compound  case  theory  remark  result
2H-WSe2 (P63/mmc) containing 2.0×10²¹ cm⁻³ substitutional O_Se defects (6.25% of Se sites)  periodically doped bulk layered solid, neutral dopants, cell held at the pristine r2SCAN+rVV10 size and shape, no spin-orbit interaction  LAK on r2SCAN+rVV10 geometries  not checked against measurements  zone-folding-corrected conduction-band group velocity relative to the undoped band's, at the Fermi level that one electron per dopant would give 0.82; unfolded conduction-band spectral weight at the Fermi level expected for one electron per dopant 72 %; projection of the conduction band onto O atoms at the Fermi energy for one electron per dopant atom 1.9 %; conduction-band character from the original atom on the dopant site before substitution, at the one-electron-per-dopant Fermi level 2.3 %
amorphous phase of In-Ga-Zn-O with 1:2:1 cation stoichiometry  In atom (bonded to 5 O; to 6 O without the defect; 2.48 Å from the defect) at an O vacancy (charge +2; the missing O was bonded to 2 In, 1 Ga and 1 Zn; nearest metals In at 2.3 Å, In at 2.5 Å, Ga at 2.5 Å, Zn at 2.5 Å and In at 3.3 Å)  r2SCAN meta-GGA  not checked against measurements; a learned potential made the glass; without the cell's charged background, about 0.2 eV higher per unit of positive charge; with the core hole its sign may differ  initial-state indium 1s core-electron binding energy minus its mean value in the film without defects 0.34 eV; defect-induced initial-state shift in the In 1s binding energy of the same atom 0.62 eV